DFT results

compound & space group & functional & absorption threshold for vertical transitions at α = 1 μm⁻¹ [eV] & calculated optical absorption onset relative to E_g [eV] & absorption threshold for vertical transitions at α = 10 μm⁻¹ [eV] & α_dir(589 nm) [per μm] & ideal PCE at 0.5 μm absorber thickness (direct transitions only) [%] \\
\hline
Cr2Al4O9 & P-3c1, #165 & r2SCAN+U shifted to the HSE06 gap & 5.46 & 0.07 & 5.57 & 0.00 & 0.0 \\
Ga2ZnSeS3 & P1, #1 & r2SCAN shifted to the HSE06 gap & 3.27 & 0.11 & 4.04 & 0.00 & 2.5 \\
copper monofluorophosphate & P-1, #2 & r2SCAN shifted to the HSE06 gap & 3.95 & 0.02 & 4.44 & 0.00 & 0.0 \\
CaLa2S4 & I-42d & r2SCAN shifted to the HSE06 gap & 3.30 & 0.24 & 3.64 & 0.00 & 2.3 \\
BaSF6 & C2 & r2SCAN shifted to the HSE06 gap & 6.22 & 0.16 & 6.24 & 0.00 & 0.0 \\
lanthanum oxysulfate & I-42m, #121 & r2SCAN shifted to the HSE06 gap & 6.81 & 0.08 & 6.93 & 0.00 & 0.0 \\
C6H8ClNO3 & P2_1/c, #14 & r2SCAN+rVV10 shifted to the HSE06 gap & 4.20 & 0.03 & 4.34 & 0.00 & 0.0 \\
C10H11F3O2S & P2_1, #4 & r2SCAN+rVV10 shifted to the HSE06 gap & 4.70 & 0.03 & 5.02 & 0.00 & 0.0 \\
CsCoSbCl6 & P312 & r2SCAN+U+rVV10 shifted to the HSE06 gap & 3.48 & 0.00 & 3.49 & 0.00 & 0.9 \\
GeBr4 & P21/c & r2SCAN+rVV10 shifted to the HSE06 gap & 4.29 & 0.08 & 4.39 & 0.00 & 0.0 \\
BaGd2Cl8 & C2/m & r2SCAN+rVV10 shifted to the HSE06 gap & 5.23 & 0.11 & 6.83 & 0.00 & 0.0 \\
PbRaF4 & P4/nmm, #129 & r2SCAN+rVV10 shifted to the HSE06 gap & 5.26 & 0.00 & 5.29 & 0.00 & 0.0 \\
AlBiBaS4 & P2_1/m, #11 & r2SCAN+rVV10 shifted to the HSE06 gap & 3.01 & 0.22 & 3.26 & 0.00 & 4.2 \\
strontium metaborate & Cccm, #66 & r2SCAN shifted to the HSE06 gap & 7.01 & 0.19 & 9.88 & 0.00 & 0.0 \\
BiNO6Se & C2/c, #15 & r2SCAN+rVV10 shifted to the HSE06 gap & 4.61 & 0.15 & 5.18 & 0.00 & 0.0 \\
Ti7MnSr6Ba2O24 & Cmm2, #35 & r2SCAN+U shifted to the HSE06 gap & 3.52 & 0.36 & 3.93 & 0.00 & 1.1 \\
Na2SiO2(OH)2·4H2O & P-1, #2 & r2SCAN+rVV10 shifted to the HSE06 gap & 7.17 & 0.77 & 7.92 & 0.00 & 0.0 \\
ordered Rb0.5Li0.5BeCl3 & R-3, #148 & r2SCAN+rVV10 shifted to the HSE06 gap & 7.28 & 0.12 & 7.72 & 0.00 & 0.0 \\
CeLaBr6 & P-6, #174 & r2SCAN+U shifted to the HSE06 gap & 4.97 & 0.65 & 5.98 & 0.00 & 0.0 \\
C11H15N3O5 & P-1 & r2SCAN+rVV10 shifted to the HSE06 gap & 4.38 & 0.03 & 4.85 & 0.00 & 0.0 \\
Gd2NF3 & C2/m & r2SCAN shifted to the HSE06 gap & 4.79 & 0.63 & 5.35 & 0.00 & 0.0 \\
Ba(OH)2·H2O & Pmc2_1, #26 & r2SCAN+rVV10 shifted to the HSE06 gap & 6.56 & 0.43 & 7.69 & 0.00 & 0.0 \\
PbCs2At2Cl2 & I4/mmm, #139 & r2SCAN+rVV10 shifted to the HSE06 gap & 2.99 & 0.02 & 3.87 & 0.00 & 4.6 \\
PaK5S5 & C2/m, #12 & r2SCAN+rVV10 shifted to the HSE06 gap & 3.24 & 0.05 & 3.27 & 0.00 & 2.6 \\